Computed values

| Crystal | Case | Method | Remark | Result |
|---|---|---|---|---|
| gas-phase reaction SiBr(CH3)3 → Si(CH2)(CH3)2 + HBr | - | rev-vdW-DF2//PBE0-D3(BJ) | not checked against measurements | ΔH_rxn at 298 K 302.5 kJ/mol |
| gas-phase reaction Al(Me-amd)I2 → AlI2 + Me-amd | Me-amd: N,N'-dimethylacetamidinate | ωB97M-V//PBE0-D3(BJ) | not checked against measurements | ΔH_rxn at 298 K 503.1 kJ/mol |
| gas-phase reaction SiH3(NCO) → SiH2 + HNCO | - | ωB97M(2)//PBE0-D3(BJ) | not checked against measurements | heat of reaction at 298 K (ΔH, negative if exothermic) 310.3 kJ/mol |
| the gas-phase protolysis Ir(acac)(CO)2 + HCOOH → Ir(HCOO)(CO)2 + Hacac | Hacac: acetylacetone (enol), acac: acetylacetonate | r²SCAN-D4//ωB97X-D3(BJ) | the same calculation in ωB97M-V missed its lab check on transition metals' reaction enthalpies | heat of reaction ΔH at 298 K 50.3 kJ/mol |
| gas-phase reaction CoCl₂ + N₂H₄ → Co(NH₂NH)Cl + HCl | - | ωB97M-V//ωB97X-D3(BJ) | this method missed its lab check on transition metals' reaction enthalpies | heat of reaction ΔH at 298 K 67.9 kJ/mol; reaction Gibbs free energy (T = 100 °C, p = 1 bar) 64.0 kJ/mol; reaction Gibbs free energy (T = 200 °C, p = 1 bar) 62.8 kJ/mol; reaction Gibbs free energy (T = 300 °C, p = 1 bar) 61.4 kJ/mol; reaction Gibbs free energy (T = 400 °C, p = 1 bar) 59.9 kJ/mol |
| gas-phase reaction Ge(NiPr2)4 → GeH(NiPr2)3 + iPrN=CMe2 | - | PBE0-D3(BJ) | not checked against measurements | heat of reaction at 298 K (ΔH, negative if exothermic) 12.9 kJ/mol; reaction entropy at 298 K and 1 bar 249 J/(mol K) |
| homogeneous gas reaction Zn(CH₃)₂ + SiCl₂ → Zn(SiCl₂CH₃)(CH₃) (bond insertion) | - | PW6B95-D3(BJ)//ωB97X-D3(BJ) | - | heat of reaction ΔH at 298 K -183.4 kJ/mol |
| the gas-phase ligand exchange Nb(CH3)3Cl2 + AlH3 → NbH(CH3)2Cl2 + AlH2(CH3) | - | ωB97M-V//ωB97X-D3(BJ) | not checked against measurements | heat of reaction ΔH at 298 K -13.6 kJ/mol; reaction Gibbs free energy (T = 100 °C, p = 1 bar) -25.8 kJ/mol; reaction Gibbs free energy (T = 200 °C, p = 1 bar) -29.2 kJ/mol; reaction Gibbs free energy (T = 300 °C, p = 1 bar) -32.5 kJ/mol; reaction Gibbs free energy (T = 400 °C, p = 1 bar) -35.8 kJ/mol |
| gas-phase reaction CF2CO → CF2 + CO | - | ωB97M(2)//PBE0-D3(BJ) | not checked against measurements | ΔH_rxn at 298 K -0.4 kJ/mol |
| gas-phase reaction NbCl5 + NH3 → NbCl4(NH2) + HCl | - | ωB97M(2)//PBE0-D3(BJ) | not checked against measurements | heat of reaction at 298 K (ΔH, negative if exothermic) 16.0 kJ/mol |
| gas-phase reaction HfCpCl3 → HfCpCl2 + Cl | - | optB88-vdW//PBE0-D3(BJ) | not checked against measurements | ΔH_rxn at 298 K 483.7 kJ/mol |
| the gas-phase reaction SiHMe(OEt)2 + NH3 → SiH(NH2)(OEt)2 + CH4 | - | CCSD(T)//PBE0-D3(BJ) | - | heat of reaction at 298 K (ΔH, negative if exothermic) -68.5 kJ/mol |
| the gas-phase reaction P(OiPr)3 + H2O → P(OH)(OiPr)2 + iPrOH | - | ωB97M-V//PBE0-D3(BJ) | not checked against measurements | heat of reaction at 298 K (ΔH, negative if exothermic) 11.8 kJ/mol; ΔG_rxn at 298 K and 1 bar -1 kJ/mol; ΔG_rxn at 500 K and 1 bar -11 kJ/mol; ΔG_rxn at 700 K and 1 bar -22 kJ/mol |
| gas-phase reaction Si(CH3)3(OCH3) + Si(OOH)(OSiH3)3 → Si(CH3)3(OOSi(OSiH3)3) + CH3OH | second reactant: a molecular model of a hydroperoxide; surface modeled: silica | r²SCAN-D4//ωB97X-D3(BJ) | not checked against measurements | heat of reaction ΔH at 298 K -11.4 kJ/mol |
| metathesis reaction AlCl₃ + Al(C₂H₅)₃ → Al(C₂H₅)Cl₂ + Al(C₂H₅)₂Cl in the gas phase | - | CCSD(T)//ωB97X-D3(BJ) | not checked against measurements | heat of reaction ΔH at 298 K -35.7 kJ/mol |
| gas-phase reaction HfCpCl3 + Si(OSiH3)3 → HfCpCl2 + SiCl(OSiH3)3 | second reactant: a molecular model of an E′ centre, which is a threefold Si with an unpaired electron; surface modeled: silica | PBE0-D3(BJ)//ωB97X-D3(BJ) | not checked against measurements; strong spin-orbit coupling is left out | heat of reaction ΔH at 298 K -9.3 kJ/mol |